Calculations on a Cl atom (bonded to Mo; one of 2 alike) of intact adsorbed MoO2Cl2 on bare zinc-blende ZnS(110) (coverage 0.82 × 10¹⁴ cm⁻²) with r²SCAN ΔSCF on r²SCAN+rVV10 geometries (remark: not checked against measurements) yield a Cl 2p3/2 CLS in the initial-state approximation, relative to Cl bonded to Mo in isolated MoO2Cl2 molecules of -0.50 eV. With r²SCAN ΔSCF on r²SCAN+rVV10 geometries, we obtain for a Cl atom (bonded to Cl) of intact adsorbed Cl2 on hydroxyl-covered monoclinic HfO2(001) with a bridging OH density of 7.6 × 10¹⁴ cm⁻² (coverage 0.95 × 10¹⁴ cm⁻²) (remark: not checked against measurements) an initial-state term of ΔE_B(Cl 2p3/2) relative to Cl bonded to Cl in gaseous Cl2 of -0.77 eV.